Crystal	Space group	Method	Remark	Net moment [μB/atom]
RbAuAl2Te4	P1	r²SCAN	-	0.00
YTh3C2As2	C2	r²SCAN	-	0.00
Mg3Zn3Mn2Mo7ON14	P3m1	r²SCAN	-	0.00
Sr2AgCu2V3O12	I4_1/a	r²SCAN	the magnetic order is undecided	0.00